Relaxed structures from a DFT study of Mn on In's site at the P core of the perfect 60° dislocation in InP (F-43m)

They can include metastable forms and reference structures, such as a clean host or a free molecule. Learned potentials proposed many of the starting structures, and made any amorphous part.

The defect in the dipole's cell (In287MnP288, charge +2, net moment 4 μB), relaxed in r2SCAN:
576
Lattice="19.6787 -20.5315 -0.9592 23.5939 20.5315 0.4259 0 0 16.707" pbc="T T T"
P 25.759 -0.474 -0.331
P 23.933 -3.85 -0.058
In 19.076 -2.981 -0.069
P 16.732 -3.894 0.011
In 26.347 -2.992 -0.05
P 21.718 -7.261 0.114
P 29.094 -7.188 0.142
In 24.124 -6.411 0.091
P 31.58 -3.57 0.097
Mn 12.047 -3.154 0.067
P 21.516 -17.536 0.209
In 23.964 -16.649 0.211
P 24.137 -14.087 0.225
In 26.578 -13.248 0.245
P 19.386 -10.693 0.248
P 26.645 -10.667 0.197
In 21.784 -9.822 0.194
In 29.079 -9.798 0.227
In 16.929 -6.44 0.184
In 31.523 -6.224 0.198
In 16.811 -16.696 0.266
P 16.957 -14.143 0.328
In 19.348 -13.25 0.256
In 14.643 -9.902 0.381
P 14.589 -7.375 0.389
In 34.211 -2.896 0.41
P 12.253 -10.727 0.532
In 9.874 -6.498 0.638
P 42.151 -0.473 0.582
In 37.479 0.428 0.615
P 35.006 -0.419 0.694
P 7.466 -7.274 0.752
P 9.973 -3.946 0.82
P 38.005 2.949 0.767
In 5.38 -2.931 0.91
In 33.45 4.057 0.94
In 35.861 7.286 0.885
P 33.443 6.564 1
P 6.145 -0.444 1.098
In 1.323 0.463 1.111
P 31.092 3.178 1.07
In 31.05 10.722 1.1
In 8.672 0.425 1.188
P 9.231 2.933 1.202
In 28.674 7.367 1.174
P 28.65 9.899 1.203
P 11.777 6.287 1.283
P 26.325 6.429 1.305
In 14.202 7.225 1.341
P 14.215 9.832 1.267
P 21.49 9.806 1.345
In 16.654 10.675 1.332
In 23.889 10.686 1.307
P 23.961 13.245 1.342
P 16.734 13.256 1.33
In 26.353 14.148 1.291
In 11.797 3.674 1.358
In 26.454 3.882 1.362
P 19.114 6.38 1.394
In 21.522 7.244 1.376
In 19.181 14.089 1.368
P 19.413 16.651 1.433
P 26.569 16.703 1.381
In 21.871 17.539 1.436
P 14.831 -0.541 1.53
P 16.848 2.949 1.473
P 24.112 2.959 1.478
In 19.267 3.818 1.488
In 17.228 0.401 1.634
P 22.165 -0.465 1.743
P 29.318 -0.424 1.724
In 24.532 0.428 1.724
P 20.281 -3.856 2.038
In 15.362 -3.054 1.98
In 22.667 -2.991 2.006
In 31.422 0.853 2.024
P 13.001 -3.966 2.144
P 27.68 -3.806 2.075
In 30.123 -2.898 2.123
P 25.378 -7.247 2.193
In 20.499 -6.409 2.195
In 27.801 -6.383 2.215
P 17.942 -17.582 2.344
In 20.355 -16.665 2.304
P 20.528 -14.107 2.34
In 22.941 -13.234 2.316
P 22.996 -10.67 2.286
P 30.281 -10.716 2.331
In 18.199 -9.833 2.339
In 25.417 -9.821 2.28
P 18.121 -7.283 2.277
P 32.737 -7.161 2.31
In 15.812 -13.261 2.427
In 13.339 -6.487 2.425
P 15.824 -10.724 2.46
In 35.211 -6.39 2.457
P 35.402 -3.813 2.506
In 11.043 -9.911 2.62
In 37.922 -2.998 2.568
P 10.999 -7.395 2.696
P 38.577 -0.492 2.696
In 41.03 0.42 2.679
In 34.049 0.675 2.822
In 6.294 -6.445 2.861
In 8.768 -3.138 2.936
In 36.951 3.911 2.868
P 6.388 -3.905 2.981
P 34.558 3.157 3.006
P 37.016 6.438 2.959
In 32.259 7.371 3.1
P 2.504 -0.434 3.172
In 4.981 0.456 3.198
P 5.49 2.991 3.246
In 29.916 4.045 3.169
P 29.869 6.554 3.249
P 32.218 9.886 3.172
P 9.564 -0.712 3.302
In 7.988 3.803 3.301
P 8.109 6.383 3.293
In 13.011 10.75 3.342
In 27.453 10.722 3.302
P 13.145 2.865 3.449
P 15.459 6.38 3.444
In 10.566 7.204 3.363
In 25.117 7.275 3.396
P 17.87 9.812 3.425
P 25.076 9.826 3.386
In 20.292 10.665 3.434
P 27.493 13.263 3.363
In 22.791 14.109 3.439
P 27.646 3.007 3.456
In 15.568 3.802 3.536
P 22.737 6.389 3.465
In 17.886 7.24 3.474
P 20.375 13.23 3.452
P 23.032 16.666 3.513
In 25.452 17.587 3.484
In 13.59 0.304 3.58
P 20.511 2.959 3.595
In 22.896 3.834 3.553
P 18.504 -0.456 3.766
P 25.756 -0.474 3.847
In 20.895 0.415 3.783
In 28.076 0.496 3.775
P 16.605 -3.882 4.114
P 23.93 -3.849 4.117
In 18.977 -2.984 4.059
In 26.345 -2.991 4.127
P 21.717 -7.259 4.291
P 29.095 -7.192 4.321
In 16.891 -6.421 4.341
In 24.122 -6.41 4.267
P 31.58 -3.572 4.273
P 21.526 -17.541 4.382
In 16.81 -16.697 4.44
In 23.978 -16.667 4.38
P 24.144 -14.101 4.4
In 26.587 -13.265 4.422
In 19.347 -13.247 4.431
P 19.386 -10.69 4.424
P 26.649 -10.679 4.375
In 21.783 -9.819 4.37
In 29.081 -9.803 4.408
In 31.523 -6.226 4.375
In 12.068 -3.167 4.439
P 11.456 -0.702 4.442
P 16.959 -14.146 4.502
In 14.616 -9.854 4.532
P 14.533 -7.314 4.507
In 34.21 -2.897 4.586
P 12.239 -10.709 4.693
In 9.814 -6.622 4.812
P 42.177 -0.474 4.752
In 37.474 0.428 4.788
P 7.406 -7.338 4.934
P 35.002 -0.419 4.869
P 38.004 2.947 4.942
P 9.804 -4.128 4.971
In 5.373 -2.937 5.103
In 33.45 4.062 5.114
In 35.858 7.302 5.056
P 31.093 3.181 5.245
P 33.442 6.57 5.172
P 6.08 -0.453 5.313
In 1.363 0.454 5.269
In 31.014 10.675 5.278
In 8.594 0.405 5.376
P 9.228 2.908 5.395
In 28.659 7.344 5.351
P 14.215 9.831 5.445
P 28.619 9.87 5.38
In 11.801 3.638 5.51
In 26.445 3.87 5.538
P 11.78 6.268 5.46
P 26.31 6.415 5.482
In 14.197 7.222 5.517
P 21.495 9.81 5.521
In 16.654 10.675 5.509
In 23.893 10.688 5.482
P 23.963 13.245 5.518
P 16.736 13.256 5.507
In 19.184 14.09 5.544
In 26.356 14.146 5.468
P 16.863 2.964 5.649
P 19.122 6.392 5.57
In 21.528 7.25 5.552
P 19.421 16.652 5.61
P 26.565 16.698 5.562
In 21.881 17.54 5.61
P 14.935 -0.532 5.735
P 24.102 2.952 5.654
In 19.273 3.832 5.666
In 17.282 0.421 5.841
P 22.136 -0.465 5.911
P 29.322 -0.423 5.899
In 24.51 0.419 5.896
P 20.234 -3.85 6.17
P 27.681 -3.806 6.249
In 15.494 -3.016 6.241
In 22.63 -2.994 6.16
In 31.424 0.857 6.2
In 30.124 -2.898 6.299
In 25.415 -9.819 6.45
P 18.097 -7.273 6.432
P 25.378 -7.246 6.366
In 20.478 -6.401 6.36
In 27.801 -6.383 6.39
P 17.941 -17.583 6.517
In 20.354 -16.665 6.47
P 20.526 -14.108 6.511
In 22.939 -13.233 6.481
P 22.995 -10.669 6.458
P 30.282 -10.729 6.51
In 18.187 -9.825 6.506
P 32.736 -7.165 6.487
P 13.218 -4.002 6.544
In 15.808 -13.251 6.59
P 15.81 -10.71 6.603
In 13.363 -6.522 6.63
In 35.21 -6.392 6.633
P 35.401 -3.814 6.681
In 37.92 -2.999 6.74
In 11.046 -9.921 6.805
In 41.025 0.42 6.836
P 11.011 -7.409 6.876
P 38.573 -0.492 6.866
In 6.286 -6.45 7.044
In 34.051 0.676 6.999
In 36.951 3.913 7.04
In 8.783 -3.167 7.099
P 37.013 6.441 7.127
P 6.388 -3.911 7.173
P 34.559 3.158 7.179
In 29.915 4.04 7.346
In 32.258 7.364 7.277
P 32.218 9.878 7.347
P 2.484 -0.435 7.367
In 4.956 0.455 7.404
P 5.485 2.986 7.432
P 29.868 6.549 7.425
P 9.552 -0.73 7.522
In 7.988 3.783 7.482
P 8.111 6.367 7.478
In 10.571 7.187 7.538
In 13.009 10.745 7.519
In 27.447 10.717 7.482
P 27.486 13.257 7.545
P 13.144 2.85 7.617
P 27.644 3.003 7.631
P 15.457 6.375 7.62
P 22.736 6.389 7.644
In 17.883 7.237 7.65
In 25.115 7.273 7.575
P 17.869 9.81 7.602
P 25.071 9.823 7.565
In 20.291 10.664 7.61
P 20.374 13.228 7.629
In 22.792 14.107 7.615
In 13.574 0.284 7.707
In 15.564 3.795 7.707
In 22.897 3.836 7.732
P 23.031 16.663 7.692
In 25.452 17.583 7.668
P 20.513 2.964 7.774
In 28.073 0.492 7.946
P 18.524 -0.457 7.974
P 25.752 -0.476 8.015
In 20.907 0.424 7.977
P 16.705 -3.883 8.346
P 23.917 -3.85 8.273
In 19.051 -2.979 8.262
In 26.334 -2.994 8.293
In 24.114 -6.41 8.435
P 31.58 -3.572 8.45
In 23.96 -16.647 8.547
P 26.645 -10.668 8.547
In 21.776 -9.819 8.539
P 21.706 -7.257 8.454
P 29.095 -7.192 8.496
In 16.912 -6.428 8.529
P 21.513 -17.538 8.554
In 16.809 -16.693 8.612
P 24.135 -14.086 8.572
In 19.344 -13.247 8.602
In 26.577 -13.249 8.585
P 19.378 -10.689 8.59
In 29.081 -9.802 8.58
In 31.523 -6.226 8.551
P 11.457 -0.686 8.637
P 16.952 -14.138 8.671
In 14.635 -9.898 8.711
P 14.571 -7.37 8.687
In 12.076 -3.146 8.673
In 34.212 -2.895 8.762
P 12.247 -10.729 8.871
P 42.136 -0.475 8.924
In 9.825 -6.634 8.989
P 35.008 -0.418 9.045
In 37.481 0.43 8.963
P 7.414 -7.344 9.11
P 38.003 2.952 9.117
P 9.818 -4.138 9.151
In 35.858 7.285 9.233
In 5.374 -2.944 9.288
In 33.449 4.054 9.29
P 33.441 6.56 9.348
In 1.3 0.465 9.431
P 31.092 3.173 9.42
P 6.08 -0.459 9.519
In 28.661 7.342 9.527
In 31.017 10.668 9.453
In 8.621 0.374 9.609
P 9.222 2.886 9.595
P 11.779 6.243 9.641
P 14.212 9.822 9.622
P 28.62 9.867 9.557
In 26.35 14.141 9.647
In 11.795 3.602 9.678
In 26.449 3.871 9.715
P 19.114 6.382 9.747
P 26.312 6.415 9.659
In 14.192 7.212 9.69
In 21.521 7.245 9.73
P 21.488 9.805 9.699
In 16.651 10.67 9.685
In 23.887 10.684 9.66
P 23.957 13.241 9.698
P 16.732 13.252 9.684
In 19.18 14.087 9.72
P 26.565 16.692 9.748
P 16.849 2.947 9.827
P 24.107 2.954 9.831
In 19.264 3.82 9.844
P 19.411 16.649 9.785
In 21.869 17.535 9.784
P 14.87 -0.552 9.958
In 17.245 0.398 10.026
P 22.163 -0.467 10.088
P 29.317 -0.426 10.073
In 24.529 0.423 10.074
In 22.67 -2.994 10.346
P 20.286 -3.855 10.367
P 27.673 -3.807 10.42
In 15.533 -3.016 10.434
In 31.424 0.847 10.371
P 25.372 -7.244 10.538
In 20.495 -6.408 10.541
In 30.119 -2.9 10.473
In 20.351 -16.664 10.648
P 22.99 -10.666 10.632
In 25.41 -9.816 10.625
P 18.116 -7.287 10.614
In 27.796 -6.382 10.563
P 17.938 -17.579 10.693
P 20.523 -14.106 10.687
In 22.935 -13.23 10.66
P 30.28 -10.727 10.684
In 18.195 -9.837 10.685
P 32.735 -7.166 10.664
P 13.279 -4.073 10.701
In 15.81 -13.26 10.774
P 15.817 -10.722 10.797
In 13.386 -6.593 10.791
In 35.209 -6.393 10.81
P 35.399 -3.815 10.859
In 37.918 -2.999 10.919
In 11.051 -9.946 10.98
P 38.572 -0.492 11.047
In 41.023 0.423 11.025
P 11.019 -7.435 11.051
In 6.291 -6.463 11.217
In 34.052 0.674 11.174
In 36.95 3.912 11.221
In 8.811 -3.225 11.298
P 37.013 6.44 11.311
P 6.403 -3.923 11.353
P 34.557 3.157 11.359
P 2.406 -0.43 11.524
In 4.836 0.489 11.516
In 29.918 4.034 11.523
In 32.259 7.353 11.454
P 32.219 9.866 11.521
P 5.46 3.001 11.596
In 7.958 3.825 11.639
P 8.097 6.396 11.643
P 29.868 6.542 11.601
In 10.564 7.19 11.703
P 25.07 9.823 11.742
In 13.008 10.744 11.694
In 27.447 10.714 11.658
P 27.487 13.255 11.723
P 13.12 2.827 11.825
P 27.645 3.002 11.808
P 15.447 6.361 11.798
P 22.736 6.39 11.82
In 17.877 7.229 11.826
In 25.116 7.273 11.751
P 17.863 9.802 11.779
In 20.285 10.658 11.788
P 20.367 13.223 11.806
In 22.782 14.103 11.792
In 25.431 17.578 11.838
P 9.582 -0.799 11.866
P 20.516 2.963 11.949
In 15.562 3.783 11.888
In 22.9 3.837 11.907
P 23.015 16.66 11.868
In 13.696 0.318 12.04
P 18.554 -0.463 12.133
In 20.93 0.425 12.143
In 28.078 0.492 12.126
P 25.758 -0.476 12.197
In 19.087 -2.979 12.445
P 16.75 -3.903 12.514
P 23.932 -3.85 12.465
In 26.346 -2.994 12.476
P 21.715 -7.26 12.638
In 24.121 -6.41 12.617
P 31.577 -3.571 12.625
P 21.511 -17.535 12.736
In 23.958 -16.651 12.73
P 26.642 -10.665 12.723
In 21.78 -9.821 12.721
P 29.092 -7.189 12.67
In 16.926 -6.448 12.707
In 31.521 -6.225 12.726
In 16.81 -16.697 12.793
P 24.133 -14.087 12.751
In 19.346 -13.25 12.782
In 26.573 -13.246 12.767
P 19.383 -10.693 12.773
In 29.078 -9.799 12.754
P 16.956 -14.143 12.853
In 14.636 -9.895 12.901
P 14.576 -7.363 12.888
In 12.174 -3.465 12.868
In 34.209 -2.896 12.939
P 11.549 -0.953 12.902
P 12.246 -10.718 13.063
P 42.145 -0.473 13.112
In 37.477 0.428 13.143
In 9.828 -6.71 13.176
P 35.004 -0.419 13.223
P 7.407 -7.37 13.285
P 9.833 -4.217 13.339
P 38.004 2.948 13.295
In 5.361 -2.954 13.447
In 35.859 7.294 13.417
In 33.451 4.059 13.471
P 33.443 6.566 13.53
P 5.905 -0.427 13.623
In 1.316 0.467 13.637
P 31.093 3.18 13.602
In 31.013 10.645 13.627
In 8.316 0.457 13.677
P 9.16 2.902 13.736
In 28.659 7.333 13.703
P 28.614 9.857 13.733
P 11.763 6.252 13.815
P 26.309 6.411 13.836
P 14.209 9.818 13.798
In 23.889 10.685 13.837
In 26.347 14.142 13.82
In 11.749 3.621 13.861
In 26.448 3.868 13.891
P 19.118 6.389 13.924
In 14.187 7.206 13.869
In 21.526 7.248 13.906
P 21.49 9.808 13.875
In 16.648 10.666 13.863
P 16.73 13.249 13.861
P 23.955 13.242 13.873
In 19.178 14.085 13.898
P 26.552 16.695 13.918
P 16.862 2.954 14.005
P 24.105 2.952 14.007
In 19.276 3.831 14.02
P 19.409 16.648 13.964
In 21.866 17.538 13.965
P 14.994 -0.55 14.145
In 17.341 0.421 14.198
P 22.159 -0.468 14.27
P 29.321 -0.423 14.254
In 24.528 0.421 14.253
In 22.672 -2.994 14.533
P 20.287 -3.857 14.563
P 27.68 -3.805 14.603
In 15.587 -3.046 14.587
In 31.425 0.855 14.557
P 25.376 -7.244 14.72
In 20.5 -6.41 14.723
In 27.8 -6.381 14.742
In 30.123 -2.897 14.653
In 20.352 -16.663 14.832
In 22.937 -13.232 14.841
P 22.993 -10.668 14.813
In 25.413 -9.816 14.806
P 18.121 -7.289 14.801
P 32.734 -7.163 14.839
P 17.939 -17.581 14.874
P 20.525 -14.106 14.868
P 30.279 -10.718 14.859
In 18.199 -9.839 14.868
In 15.813 -13.262 14.954
P 15.821 -10.724 14.981
In 13.419 -6.578 15.016
In 35.209 -6.392 14.986
P 13.342 -4.053 15.011
P 35.398 -3.814 15.035
In 37.917 -2.999 15.097
In 11.057 -9.918 15.177
P 11.439 -1.06 15.246
P 38.571 -0.492 15.226
In 41.022 0.422 15.207
P 11.041 -7.402 15.26
In 6.277 -6.485 15.385
In 8.768 -3.224 15.424
In 34.052 0.675 15.354
In 36.952 3.91 15.398
P 6.378 -3.949 15.518
P 34.559 3.157 15.537
P 37.016 6.437 15.488
In 32.262 7.369 15.636
P 9.345 -0.721 15.682
P 2.451 -0.429 15.725
In 29.918 4.045 15.703
P 32.227 9.885 15.705
In 4.901 0.485 15.772
P 5.467 3.006 15.783
In 7.963 3.823 15.822
P 8.097 6.396 15.825
P 29.872 6.555 15.78
In 27.446 10.707 15.836
In 10.559 7.202 15.883
In 25.117 7.271 15.929
P 25.069 9.82 15.919
In 13.008 10.748 15.87
P 27.476 13.246 15.896
P 13.099 2.849 15.992
P 27.647 3.007 15.986
P 15.445 6.358 15.973
P 22.737 6.389 15.997
In 17.876 7.227 16.004
P 17.863 9.801 15.957
In 20.286 10.659 15.965
P 20.369 13.224 15.983
In 22.785 14.105 15.97
P 23.019 16.663 16.045
In 25.435 17.585 16.019
In 13.597 0.328 16.079
P 20.517 2.962 16.126
In 15.562 3.778 16.065
In 22.901 3.837 16.085
P 18.553 -0.463 16.33
In 20.931 0.425 16.332
In 28.078 0.496 16.304
